| formula | case | functional | Sn-O Wiberg bond order (bond to the leaving group) | intrinsic atomic orbital charge on the central Sn [e] | intrinsic atomic orbital charge on the leaving O [e] |
|---|---|---|---|---|---|
| SnO2 model cluster Sn(OH)F2-OSn(OH)3 at the first transition state of its tin–oxygen bond cleavage by HF in aqueous medium | 3 further explicit waters, etchant at 1 mol/L, a path on which the metal first binds the new group; at this point: Sn-F forms | ωB97M-V/SMD//B3LYP-D4 | 0.49 | 2.08 | -0.84 |